Q: What does r²SCAN on HSE06 geometries give for Pd on Al's site in wurtzite AlN [P63mc] (charge -1, spin 1, about Cs symmetry, nucleus: Pd with 4 N at 2.13 to 2.16 Å, part of the defect and with the most spin)?
A: The Voronoi atomic spin population ρ is 1.098 electrons.

Task: estimate the DD-PBE0 on HSE06 geometries result for the complex formed by a hafnium-on-silicon substitution and a magnesium-on-silicon substitution in quartz (silicon(IV) oxide) [P3_221] (charge -1, spin 1/2, about C1 symmetry, nucleus: Si with 4 O at 1.61 to 1.65 Å, 4.15 Å from the atom with the most spin) (remark: HSE06, which gave the structure, may spread the hole too far).
Answer: Voronoi atomic spin population ρ 0.000 electrons

Task: estimate the DD-PBE0 on HSE06 geometries result for the complex formed by a hafnium-on-lanthanum substitution and a strontium-on-lanthanum substitution in A-type lanthanum sesquioxide (charge +1, spin 1/2, about C1 symmetry, nucleus: La with 8 O at 2.34 to 2.86 Å, 2.81 Å from the atom with the most spin) (remark: a lower, rearranged state exists).
Answer: Voronoi atomic spin population ρ -0.006 electrons

Q: What does DD-PBE0 on HSE06 geometries give for a zirconium-on-gallium substitution in ZB gallium monoarsenide (charge 0, spin 1/2, about D2 symmetry, nucleus: Ga with 4 As at 2.44 to 2.46 Å, 4.06 Å from the atom with the most spin, mean of 4 alike)?
A: The Voronoi atomic spin population ρ is 0.016 electrons.

Task: estimate the PBEsol on HSE06 geometries result for Al on Hf's site next to Sc on Hf's site in HfO2 [Pca21] (charge -1, spin 1/2, about C1 symmetry, nucleus: Hf with 7 O at 2.05 to 2.25 Å, 3.61 Å from the atom with the most spin) (remark: this charge is never the stable one; the electron may be partly the host's own).
Answer: Voronoi atomic spin population ρ 0.000 electrons

Q: What does DFT-HSE06 give for the complex formed by a tantalum-on-zirconium substitution and a vacancy on the oxygen sublattice in monoclinic zirconium(IV) oxide [P2_1/c] (charge 0, spin 1/2, on the O site with 4 Zr at a mean 2.21 Å, about C1 symmetry, nucleus: Zr with 6 O at 2.04 to 2.31 Å, 3.32 Å from the atom with the most spin)?
A: The Voronoi atomic spin population ρ is 0.023 electrons, the net s-electron spin within the atom's projector augmented-wave sphere is 0.001 electrons and the d contribution to the site's PAW-sphere spin magnetisation is 0.015 electrons.

Task: estimate the DD-PBE0 on HSE06 geometries result for the complex formed by a fluorine-on-oxygen substitution and a vacancy on the hafnium sublattice in zircon-type hafnium(IV) silicate (charge 0, spin 1/2, about C1 symmetry, nucleus: Si with 4 O at 1.60 to 1.69 Å, 1.69 Å from the atom with the most spin) (remark: this charge is never the stable one).
Answer: Voronoi atomic spin population ρ -0.004 electrons

Task: estimate the r²SCAN on HSE06 geometries result for the complex formed by a carbon-on-oxygen substitution and a strontium-on-hafnium substitution in hafnium zirconate [Pc] (polar orthorhombic phase, Hf and Zr in alternate (001) planes, charge -1, spin 1/2, on the O site with 2 Hf and 1 Zr at a mean 2.11 Å, about C1 symmetry, nucleus: Hf with 7 O at 1.99 to 2.60 Å and 1 C at 2.17 Å, 2.17 Å from the atom with the most spin).
Answer: Voronoi atomic spin population ρ 0.015 electrons

Task: estimate the DD-PBE0 on HSE06 geometries result for Sc on Si's site next to a vacancy of C in 4H-SiC [P63mc] (4H polytype, charge 0, spin 1/2, on the hexagonal site of C and the quasi-cubic site of Si, about Cs symmetry, nucleus: Sc with 4 C at 2.13 to 2.91 Å, part of the defect, 2.84 Å from the atom with the most spin).
Answer: Voronoi atomic spin population ρ 0.158 electrons

Q: What does r²SCAN on HSE06 geometries give for a substitutional molybdenum atom in cubic diamond (carbon) (charge +1, spin 1/2, about C2v symmetry, nucleus: C with 4 C at 1.50 to 1.56 Å, 2.57 Å from the atom with the most spin, mean of 4 alike)?
A: The Voronoi atomic spin population ρ is 0.019 electrons.

Task: estimate the r²SCAN on HSE06 geometries result for the complex formed by a substitutional indium atom and a substitutional selenium atom in c-elemental silicon (charge 0, spin 1/2, about C3v symmetry, nucleus: Si with 4 Si at 2.35 to 2.36 Å, 5.82 Å from the atom with the most spin, mean of 3 alike) (remark: probably depends on the cell's size).
Answer: Voronoi atomic spin population ρ 0.005 electrons